DFT results

Compound; Space group; Theory; Absorption cross section per particle volume (C_abs/V) for a small sphere immersed in water, 400 to 700 nm [μm²/μm³]; Absorption cross section per particle volume (C_abs/V) for a small sphere immersed in water, 700 to 1350 nm [μm²/μm³]
Al4NiDy; Cmcm; r2SCAN; 12; 4.7
AlAgSc2; Fm-3m; r2SCAN; 20; 7.2
Co5Fe; Cmmm; r2SCAN; 14; 4.4
RhMg2Sc2; I4/mmm; r2SCAN; 19; 5.6
Ni7Sc; Fm-3m; r2SCAN; 18; 4.0
Rh5Zr2Ge; Pbam; r2SCAN; 8.3; 3.2
Sc2MoFe3; P63/mmc; r2SCAN; 13; 4.4
LaRh2In; P4/mmm; r2SCAN; 15; 3.5
La2Pt4GaAs3; P-4m2; r2SCAN; 16; 8.2
AlGa3; Cmmm; r2SCAN; 1.5; 0.40
Ru3PuC; Pm-3m; r2SCAN; 9.9; 5.3
Sn7Rh2Sr3; Cmmm; r2SCAN; 20; 6.3